DFT results

compound; space group; case; theory; remark; result
H out-diffusion at the Ru(10-10) surface; -; θ_H = 14.4 nm⁻² (10 atoms/cell), least-bound atom, IS: lowest minimum at depth 2.15–4.3 Å, FS: lowest subsurface minimum at depth ≤ 2.15 Å, rest of the adlayer still adsorbed; RPBE on rescaled rev-vdW-DF2 geometries; not checked against measurements; overall activation barrier Ea (not ZPE-corrected) 0.74 eV
Ge(110) with one H on each top Ge atom; -; etch step (*Ge)(*GeH)2GeF + F(g) → (*GeH)2GeF2 + *Ge• (F• breaking the Ge-Ge back bond), 1.36 nm² surface cell; RPBE//r²SCAN+rVV10; not checked against measurements; energy of reaction, separated reactants to product -2.95 eV
gas-phase dissociation VCl3(OSiMe3) → VCl2(OSiMe3) + Cl; -; -; PBE0-D3(BJ)//ωB97X-D3(BJ); not checked against measurements; 0 K bond dissociation energy 3.15 eV
gaseous GaCl2(hfac); -; name: dichloro(hexafluoroacetylacetonato)gallium; ωB97M-V without VV10//ωB97X-D3(BJ); -; μ_tot 3.00 D
product-side complex on the gas-phase ligand-exchange pathway from NbH3F2 + AlH3 to NbH4F + AlH2F; -; singlet spin state; ωB97X-D3(BJ); -; "S − ΣS(free reactants) at 298 K, 1 bar -145.9 J/(mol K); Nb–Al distance for the extra bond between the two reactants 2.75 angstrom; Mayer bond order of the extra niobium–aluminum bond connecting the two reactant fragments 0.49; Nb–H distance for the extra bond between the two reactants 1.87 angstrom; Mayer bond order of the extra niobium–hydrogen bond connecting the two reactant fragments 0.53; H–Al distance for the extra bond between the two reactants 1.74 angstrom"
monoclinic Ga2O3; -; Mg-Ge pair (Mg_Ga–Ge_Ga), 0 charge state, on two gallium sites, the first with 4 oxygen neighbors at 1.84–1.87 Å, the second with 6 at 1.94–2.07 Å; r²SCAN; -; "O Bader charge (one atom, 1.0 Å from the defect center) -1.32 e; O Bader charge (one atom, 2.1 Å from the defect center) -1.29 e; O Bader charge (one atom, 2.3 Å from the defect center) -1.34 e; O Bader charge (one atom, 2.4 Å from the defect center) -1.34 e; Bader charge of one Ga atom 2.7 Å from the defect center (lower value of the 2 types at that distance) 1.90 e; Bader charge on a single Ga atom at 2.7 Å from the defect centre, the higher of 2 distinct values there 2.00 e"
the aqueous cleavage of the Si-P bond of SiH2(OH)-PH2 (a cluster model of phosphorus-doped silicon) by OH⁻ with N(CH3)4⁺; -; 3 further explicit waters, etchant at 1 mol/L, its parts already together, associative path; r²SCAN-D4/SMD//B3LYP-D4; "this method missed its lab check; in ωB97M-V/SMD it lies below a neighboring minimum, so is no barrier from that side"; ΔG‡(TS2) with respect to the separated reactants for Si–P bond scission at 25 °C 4.6 kJ mol⁻¹
antipolar orthorhombic (Pbca) HfO2 with Gd on 12.5% of the cation sites and F on 6.25% of the anion sites; -; stress-free, one quasi-random Hf28Gd4O60F4 cell; PBEsol; not checked against measurements; "pseudocubic short-axis length 5.056 angstrom; median of the three pseudocubic lattice parameters 5.113 angstrom; longest pseudocubic lattice constant 5.254 angstrom"
(Sr, Zr)-codoped w-GaN with Sr on 8.33% and Zr on 8.33% of cation sites; -; 0 GPa, Ga40Sr4Zr4N48 quasirandom supercell, single configuration; r²SCAN+rVV10; not checked against measurements; kt² 2.5 %
fluorinated monoclinic HfO2(-111) with a surface F density of 18.3 × 10¹⁴ cm⁻²; -; "surface Hf atom (bonded to 4 F and 4 O; 2.2 Å below the adsorbate-free surface's top heavy atom) beside intact adsorbed H2O, coverage 0.76 × 10¹⁴ cm⁻²"; HSE06 ΔSCF on r²SCAN+rVV10 geometries; "its lab check passed, but had no case like this; the surface is metastable, as it has a lower form; its calibration, in a metal, may not carry over; a bond of the surface opens; less sure for a transition metal in a compound"; Hf 4f7/2 binding energy (referenced to the vacuum level of the adsorbate-free surface, calibrated to one measured line) 25.05 eV
2-atom Pd cluster on TiN(111) capped by 1 ML F occupying the N sites of the following layer; -; most stable cluster geometry obtained, surface reaction not included; r²SCAN+rVV10; "this method missed its lab check; rests on an intact structure that is metastable against reacting with the surface; an idealized termination"; "island binding energy per atom with respect to well-separated adatoms (> 0 if bound) -0.07 eV; detachment energy of one atom to an isolated adatom -0.14 eV; average binding energy per atom of the supported cluster, free-atom reference (positive = bound) 1.03 eV"
Pd at the Σ9 (221)[1-10] symmetric tilt grain boundary in bcc Mo; -; one solute atom per 0.89 nm²; PBEsol; only its sign in r2SCAN was checked against measurements; solute-induced change in the work of separation per solute atom in the Rice-Wang model, lowest-energy site on either fracture surface (negative = embrittling) -0.50 eV
chlorinated α-Al2O3(0001) (terminal Cl: 5.1 nm⁻², bridging OH: 5.1 nm⁻²); -; etch step *AlCl + HCl(g) → *AlCl-Cl + H (on 1 O) (HCl splitting its H-Cl bond), 1.37 nm² surface cell; transition-state theory on HSE06-D3(BJ)//r²SCAN+rVV10; "not checked against measurements; a lower path may exist"; "log₁₀[r(1 Torr, 25 °C)/s⁻¹] for reaction from the gas phase (r per free site) -7.0; log₁₀[r(1 Torr, 250 °C)/s⁻¹] for reaction from the gas phase (r per free site) -3.1; log₁₀[r(1 Torr, 600 °C)/s⁻¹] for reaction from the gas phase (r per free site) -1.0; log10 of the rate constant in s⁻¹ for reaction from the adsorbed state at 25 °C 0.1; log10 of the rate constant in s⁻¹ for reaction from the adsorbed state at 250 °C 5.1"
bare 4H-SiC(11-20); -; "surface Si atom (bonded to H and 3 C; level with the adsorbate-free surface's top heavy atom) beside reacted PH3 (split into PH2 (on C) and H (on Si)), coverage 0.93 × 10¹⁴ cm⁻²"; r²SCAN on r²SCAN+rVV10 geometries; other products may be lower; "ground-state q_Bader(Si) 2.73 e; Si Bader charge (core-hole state, incl. hole charge) 1.81 e"
gaseous BMe3(NHMe2); -; name: (dimethylamine)trimethylboron; ωB97M-V//ωB97X-D3(BJ); not checked against measurements; "vertical ionization potential 9.41 eV; AIE 8.19 eV"
HfSi2; Cmcm; (100) surface, C49 structure, axes c < a < b, 16.5 Å slab, relaxed in the 1×1 cell, a cut that shares one atomic plane's atoms between the two sides, with 1 Hf and 1 Si per cell outermost on one side and 1 Hf and 3 Si per cell on the other, on the side cut with 1 Hf and 1 Si per cell outermost, for the Hf atom 1.27 Å below the outermost atom; r²SCAN; r2SCAN probably overstates the clean faces' magnetism; "outward displacement from the ideal bulk position -1.26 angstrom; lateral atomic relaxation from the bulk-truncated position 1.82 angstrom; Bader charge 1.31 e; minimum Hf-Si distance 2.664 angstrom; magnetic moment on the atom 0.04 μB"
monoclinic ZrO2; -; Si-Hf pair (Si_Zr–Hf_Zr), -1 charge state, S = 1/2, symmetry close to C1; r²SCAN on HSE06 geometries; -; "spin population summed over all Hf atoms 0.01 electrons; spin population summed over all O atoms 0.33 electrons; spin population summed over all Si atoms 0.61 electrons; spin population summed over all Zr atoms 0.05 electrons"
cyclo[CCCH2CH2CCCHCH] adsorbed on Ir(100); -; -; rev-vdW-DF2; -; "d_min(C–Ir), adsorbate C to surface Ir 2.08 angstrom; maximum C-C bond length within the adsorbate 1.59 angstrom"
gaseous CoCp(CO)(py); -; name: carbonyl(cyclopentadienyl)(pyridine)cobalt; r²SCAN-D4//ωB97X-D3(BJ); "not checked against measurements; a ground state's spin is unsure"; "vertical ionization potential 5.94 eV; AIE 5.41 eV; vertical electron affinity (VEA) 0.59 eV; electron affinity (adiabatic) 0.95 eV"
Al3Sc; Pm-3m; Br interstitial defect (Br_i), Br on the Al site with the host atom pushed off it, p(HBr) = p(H2) = 1 bar, assuming no compound formation; PBEsol on rescaled r²SCAN geometries; not checked against measurements; "log10 of the equilibrium concentration of dissolved Br in atoms per host atom at 100 °C -66.8; log10 of the equilibrium concentration of dissolved Br in atoms per host atom at 400 °C -38.9; log10 of the equilibrium concentration of dissolved Br in atoms per host atom at 800 °C -25.9"
a-In–Ga–Zn–O with cation ratio In:Ga:Zn = 2:3:1; -; "O atom (neighbours Ga at 2.01 Å (which has 4 O), Zn at 2.07 Å (4 O), In at 2.18 Å (4 O), In at 2.25 Å (6 O); 1.93 Å from the defect) at an O vacancy with one H 4.2 Å away (charge -1; as H on metal; the missing O was bonded to 2 In and 2 Ga; the metals nearest to the vacant site are In at 1.6 Å, Zn at 1.8 Å, Ga at 1.9 Å, Ga at 3.1 Å and Ga at 3.6 Å)"; r²SCAN; "such values missed their lab check; a learned potential made the glass; it may ionize in a larger cell; metals trap two of the electrons, and in HSE06 such forms are almost never as stable as charge +1"; "NQCC C_Q for ¹⁷O 2.49 MHz; EFG asymmetry parameter η 0.24"
Ti on Hf's site in a stack of monoclinic HfO2(010) between Mo(110) electrodes; -; 2.6 Å from the electrode's outer plane at interface 1, at a site bonded to 1 Mo + 5 O, 9.4×10¹³ per cm²; HSE06; one site in one model; "electron transfer to the electrode from the defect (QTAIM/Bader), number of electrons -0.18; Bader charge on Ti 2.05 e"
Cu; Fm-3m; substrate-free layer, 1.07 nm thick, parallel to the (100) plane, 6 atomic planes, ordered array of 7.8 N adatoms per nm² on the upper surface, at 300 K, current flow in the [001] direction; RPBE on rescaled r²SCAN geometries; not checked against measurements; "ballistic conductance per unit width 8.87 G₀/nm; ballistic conductance per unit cross-sectional area 0.624 ×10¹⁵ S/m²; area-normalized ballistic conductance relative to bulk 0.594; CRTA conductivity divided by the bulk value at identical τ 0.457; fraction of the adsorbate-free film's ballistic conductance along the same lattice direction 0.635"
Si0.5Ge0.5(100)-2×1 with one Cl saturating the dangling bond of each dimer atom; -; "etch step (*Si)GeCl3 + Cl2(g) → *SiCl + GeCl4(g) (Cl2 breaking the last Ge-Si back bond; once the site has reacted with 2 Cl2), at the Ge that starts bonded to Cl at 2.18, Cl at 2.18, Cl at 2.19, Cl at 2.77 and Si at 2.53 Å, whose 2.53 Å bond breaks, 1.22 nm² cell"; r²SCAN+rVV10; "includes the strain of a crowded layer; may include the relief of strain in an etched pit; one random arrangement of the alloy"; dipole moment change Δμz per cell (z pointing out of the surface, after minus before the step, any volatile product removed) 0.16 e Å